We ran r²SCAN+rVV10 on the (001) surface of ordered Cs<sub>2</sub>CdGe<sub>0.5</sub>Si<sub>0.5</sub>Te<sub>4</sub> (space group No. 9) and found that its E<sub>surf</sub> is 0.21 J/m².

We ran r2SCAN meta-GGA on NbWC2 (space group P-6m2) (remark: the magnetic order is undecided) and found that its largest local moment is 0.14 μ_B, its net magnetization is 0.10 T, its abs((N_↑ − N_↓)/(N_↑ + N_↓)) at E<sub>F</sub> is 4 % and its energetic preference for ferromagnetism over the lowest-lying alternative ordering is 2 meV per magnetic atom.

We ran r2SCAN meta-GGA on the (10-11) surface of AgGa<sub>3</sub> (space group No. 166) and found that its E<sub>surf</sub> is 0.53 J/m².

When the (013) surface of Mo<sub>2</sub>B (space group No. 70) is calculated with r2SCAN meta-GGA, the electron work function is 4.68 eV.